Computed values

formula  space group  case  method  remark  surface energy [J/m^2]
InAlN2  P3m1  (10-10) surface plane  r2SCAN  -  1.48
Tl2SnTe3  Pnma  (0 1 1) surface plane  r2SCAN+rVV10  perhaps lowered by a distortion  0.33
Mg3TeSe2  P-3m1  (01-12) surface plane  r2SCAN+rVV10  -  0.44
Sn2OF5  C2/m  (1 0 0) surface plane  r2SCAN  -  0.39
Hf5Si3  P63/mcm  (11-22) surface plane  r2SCAN+rVV10  -  2.28
alpha-PbO2-type zinc(II) fluoride  -  (1 2 0) surface plane  r2SCAN+rVV10  -  0.83
HfSi6Te8  R-3  (0001) surface  r2SCAN+rVV10  -  0.15
In32SiP31  P-43m  (110) surface  r2SCAN+rVV10  -  0.84
CaTe2O5  P21/c  (011) surface  r2SCAN  -  0.41
Hf5Tl2C3  R-3m  (0001) surface  r2SCAN  -  1.78
Nb3Ni3Ga2  Cmcm  (1 3 1) surface plane, without spin polarization  r2SCAN  -  2.05
CaAg2Bi2  Cmcm  (0 2 1) surface plane  r2SCAN  -  0.55